Computed values

amorphous Si3N4 with 4.3×10¹⁴ cm⁻² NH2 and 4.3×10¹⁴ cm⁻² NH, reaction N-H* + Mo(cht)(CO)3 → N-Mo(CO)3(cht·H)* (Mo(cht)(CO)3 = tricarbonyl(cycloheptatriene)molybdenum), surface cell area 1.16 nm², p = 10 Pa
functional: transition-state theory on optB88-vdW//r2SCAN+rVV10
remark: r2SCAN+rVV10 missed its lab check on sticking probabilities; a higher saddle may lie on the way; a lower path may exist; its edge-sharing tetrahedra may be unusually reactive; one patch of a glass that a learned potential made; the slab has a lower form; with estimated vibrations
log10 of the forward rate constant from the adsorbed state (s⁻¹) at 250 °C: -3.2

pristine (100) surface of TiN, reaction EtSH → SEt* + H* (by S-H scission, with the H going to the surface's N; EtSH = ethanethiol), surface cell area 1.16 nm², p = 10 Pa
functional: transition-state theory on rev-vdW-DF2//r2SCAN+rVV10
remark: this method missed its lab check on sticking probabilities; with estimated vibrations
log10 of the forward rate constant from the adsorbed state (s⁻¹) at 250 °C: 11.2

hydroxylated (-111) surface of monoclinic ZrO2, with 4.5 bridging OH groups per nm², reaction [C2H3O2]* + MoCl5 → Cl* + [C2H3O2]MoCl4* at a full inhibitor layer of acetic acid (bound by AcOH + OH* → C2H3O2* + H2O; 4.5 per nm²), surface cell area 1.33 nm², p = 10 Pa
functional: transition-state theory on rev-vdW-DF2//r2SCAN+rVV10
remark: not checked against measurements; an unconfirmed saddle; other bonds change too; with estimated vibrations
log10 of the forward rate constant from the adsorbed state (s⁻¹) at 400 °C: 4.8

methylated amorphous SiO2 as a model for SiOCH, with 2.8 Si–CH3 nm⁻² and 1.4 OH nm⁻², reaction O-[C3H9Si]* + AlEt3 → O-AlEt2* + [C3H9Si]Et (AlEt3 = triethylaluminium) at a full inhibitor layer of (dimethylamino)trimethylsilane (bound by SiMe3(NMe2) + H* → SiC3H9* + C2H7N; 0.7 per nm²), surface cell area 1.45 nm², p = 10 Pa
functional: transition-state theory on rev-vdW-DF2//r2SCAN+rVV10
remark: not checked against measurements; one patch of a glass that a learned potential made; the slab may have a lower form; with estimated vibrations
log10 of the forward rate constant from the adsorbed state (s⁻¹) at 250 °C: -4.9